Simulation summary

| crystal | theory | shortest adsorbate-surface Mo-Mo bond length [Å] | shortest H-Mo distance (adsorbate H, surface Mo) [Å] | shortest C-Mo distance (adsorbate C, surface Mo) [Å] | length of the longest C-C bond within the adsorbed species [Å] | d(C–H) in the adsorbate [Å] | d(Mo–C) in the adsorbate [Å] |
|---|---|---|---|---|---|---|---|
| Mo(EtCp) adsorbed on Mo(110) | rev-vdW-DF2 | 2.40 | 2.07 | 2.19 | 1.52 | 1.15 | 2.51 |